Formula	Symmetry	System	Theory	Result
rhombohedral BaRh$_2$Zn	No. 166	Ag replacing Rh, Ag doping level: 6.25%	DFT-PBEsol	density of states within about 0.4 eV of the Fermi energy 0.642 states/eV per atom
tetragonal HfMnIr$_2$Co$_2$Al$_2$	No. 115	Hg replacing Al (8-fold site), 1/8 substitution	AM05	density of states within about 0.4 eV of the Fermi energy 0.382 states/eV per atom; spin polarization ratio near the Fermi energy 42.66 %; net spin magnetization integrated over the cell 19.17 μB; maximum site-projected spin moment 3.130 μB
tetragonal ordered Ba$_{0.5}$Ca$_{0.5}$IrN	No. 115	neutral Ca antisite on the Ir site, supercell of 24 atoms	r2SCAN+D3(BJ)-ATM+SOC	density of states within about 0.4 eV of the Fermi energy 0.341 states/eV per atom
tetragonal CoPd$_2$Ni$_2$	No. 139	neutral Ni antisite on the Co site, supercell of 25 atoms	DFT-r2SCAN	density of states within about 0.4 eV of the Fermi energy 1.016 states/eV per atom; spin polarization ratio near the Fermi energy -70.55 %; net spin magnetization integrated over the cell 20.29 μB; maximum site-projected spin moment 2.185 μB
orthorhombic Ta$_5$Si$_3$	No. 69	Mn replacing Si (10-fold site), 1/12 substitution	GAM	density of states within about 0.4 eV of the Fermi energy 0.357 states/eV per atom; spin polarization ratio near the Fermi energy -8.80 %; net spin magnetization integrated over the cell 3.777 μB; maximum site-projected spin moment 3.368 μB
tetragonal W$_4$Os$_8$GaSn$_3$	No. 139	-	DFT-r2SCAN	density of states within about 0.4 eV of the Fermi energy 0.666 states/eV per atom
monoclinic LaAg$_5$Zn$_7$	No. 5	neutral vacancy on the Zn sublattice (next to 4 Ag, 2 La and 6 Zn), supercell of 26 atoms	DFT-HSE06	density of states within about 0.4 eV of the Fermi energy 0.323 states/eV per atom
Sb10Se3	R-3m	neutral Se vacancy (3-fold site), 52-atom cell	vdW-DF-cx	density of states within about 0.4 eV of the Fermi energy 0.230 states/eV per atom
tetragonal ScNb$_2$Rh$_9$	No. 123	Pt replacing Rh (site 4 of 4), Pt doping level: 2.78%	DFT-r2SCAN	density of states within about 0.4 eV of the Fermi energy 0.734 states/eV per atom
tetragonal MgCoNi$_2$C	No. 123	neutral vacancy on the Ni sublattice, supercell of 30 atoms	DFT-r2SCAN	density of states within about 0.4 eV of the Fermi energy 0.551 states/eV per atom
cubic PdP$_3$	No. 204	Se replacing P, 1/24 substitution	TM	density of states within about 0.4 eV of the Fermi energy 0.391 states/eV per atom
cubic PdPS	No. 198	neutral vacancy on the S sublattice, supercell of 24 atoms	HISS	density of states within about 0.4 eV of the Fermi energy 0.347 states/eV per atom
monoclinic FeCo$_3$B$_4$	No. 6	Cu replacing Co (site 3 of 3), Cu doping level: 16.7%	r2SCAN+rVV10	density of states within about 0.4 eV of the Fermi energy 0.366 states/eV per atom; spin polarization ratio near the Fermi energy -7.90 %; net spin magnetization integrated over the cell 1.908 μB; maximum site-projected spin moment 1.535 μB
orthorhombic PdAl$_3$	No. 62	neutral vacancy on the Pd sublattice, supercell of 32 atoms	AM05	density of states within about 0.4 eV of the Fermi energy 0.308 states/eV per atom
LaYPd4Al2	P-6m2	-	DFT-PBEsol	density of states within about 0.4 eV of the Fermi energy 0.540 states/eV per atom
tetragonal Mg$_4$Au$_3$Ga	No. 123	Si replacing Ga, 1/4 substitution	DFT-r2SCAN	density of states within about 0.4 eV of the Fermi energy 0.293 states/eV per atom